Computed values

crystal	space group	system	method	remark	substitutional energy [eV]
CaAg₂In₅	Immm	Zn dopant on an Ag site, 1 out of 6	PET-MAD-S 1.6 (machine-learned potential)	-	0.12
Zr3Pt4Si4	C2/m	Bi substituting for Si (next to 6 Pt and 3 Zr), 1 in 12	r2SCAN	-	3.04
La₄Ti₃O₁₂	R-3	P dopant on an O site (4-fold site), 1 out of 24	r2SCAN	-	6.76
Mg₅ZnGa₆	Immm	In dopant on a Mg site (site 1 of 3), 1 out of 15	LDA	doubtful: it includes the strain energy of another functional's geometry	0.36
ZrNbZn6	P4/mmm	Ag substituting for Zn (next to 4 Nb and 8 Zn), 1 in 24	vdW-DF-cx	doubtful: it includes the strain energy of another functional's geometry	0.93
ordered In₀.₅Ga₀.₅N	Pm	Si dopant on a Ga site (site 2 of 3), 1 out of 6	r2SCAN	-	-0.54
rock-salt HfC	Fm-3m	Ag dopant on a Hf site, 1 out of 16	PET-OMat-S (machine-learned potential)	-	6.87
FePtPd₂Ni₄	Pmmm	Au dopant on a Ni site (next to 4 Ni, 4 Pd and 4 Pt), 1 out of 16	r2SCAN	-	0.32
4H(b)-TaSe₂	-	S dopant on a Se site (site 2 of 2), 1 out of 32	rVV10	doubtful: the cell isn't fully relaxed	-0.71
Li₃RhH₄	Cmcm	Co dopant on a Rh site, 1 out of 8	PBEsol	-	1.16
Nb₆PtAl	Pm-3	Ge dopant on an Al site, 1 out of 4	OFR2	doubtful: it includes the strain energy of another functional's geometry	-0.11
Ca2SnO4	Pbam	Sr substituting for Ca, 1 in 8	HSE06	doubtful: it includes the strain energy of another functional's geometry	0.58
SrCaPd₄Sn₂	P-6m2	Sb dopant on a Sn site, 1 out of 8	vdW-DF2	doubtful: it includes the strain energy of another functional's geometry	0.12
LaIr₂SnSb	Cmme	Ge dopant on a Sn site, 1 out of 6	PET-OMAD-S (machine-learned potential)	-	-0.25
In₅GaP₂Sb₄	Pmm2	Mg dopant on an In site (site 4 of 5), 1 out of 10	r2SCAN	-	0.09
Sr₂Ni₂As₂N	C2/m	Sn dopant on an As site, 1 out of 8	MACE-MPA-0 (machine-learned potential)	-	0.67